| compound | symmetry | method | calculated band-gap energy [eV] |
|---|---|---|---|
| LaRhAs | I4_1md | DFT (r2SCAN) | 0.00 |